Computed values

* InGaZnO<sub>4</sub> (amorphous, low density, 5.24 g/cm³), H atom (neighbours Zn at 1.68 Å (which has 3 O), Ga at 1.69 Å (4 O); nearest O at 2.33 and 2.41 Å) at an O vacancy with one H 2.5 Å away (charge 0; as H on metal; the missing O was bonded to 1 In, 1 Ga and 1 Zn; the metals nearest to the vacant site are In at 2.0 Å, Zn at 2.2 Å, In at 2.6 Å, Ga at 3.1 Å and Zn at 3.1 Å): r²SCAN (remark: a learned potential made the glass; this form is never the stable one in HSE06) N<sub>s</sub>↑ − N<sub>s</sub>↓ in the atom's PAW sphere 0.010 electrons